DFT results

PBE+D3(BJ) gives hexagonal WMoS4 (tungsten molybdenum sulfide) [#187] (-3% biaxial strain in the (0001) plane) an ε(0) of 12.2.

PBE gives trigonal MgCdSSe [#156] an ε(0) of 8.7.

PBEsol predicts that α-NaCoO2 (remark: doubtful) has an ε(0) of 11.0.

PBE gives SnGeO4 [I41md] (remark: doubtful) an ε(0) of 19.3.